Simulation summary

With r2SCAN, we obtain for a (101)-oriented Al2MgSiN4 surface (P2_1) (remark: on (101), C next to Al, H to N) an energy of CH4's fragments side by side in r2SCAN of -1.58 eV.
Calculations on the (011) face of RhGe (rhodium monogermanide) (Pnma) with r2SCAN (remark: on (011), nearest to Rh) yield an energy of CH4's fragments side by side in r2SCAN of 1.02 eV.
With r2SCAN, we obtain for a (100)-oriented MgB2C2 surface (Pnnm) (remark: on (100), C next to Mg, H to C) an energy of CH4's fragments side by side in r2SCAN of -0.52 eV.
With r2SCAN, we obtain for the (001) surface of TaNbIr (Cmm2) (remark: on the second side of (001), C next to Nb, H to Nb and Ta) an energy of CH4's fragments side by side in r2SCAN of -0.95 eV.